Calculated properties

rock salt hafnium carbide
functional: PBEsol
ρ(300 K): 13 μΩ cm
expt.: resistivity = 45 μΩ cm (rock salt)

WMo (P21/m)
functional: PBEsol
ρ(300 K): 5 μΩ cm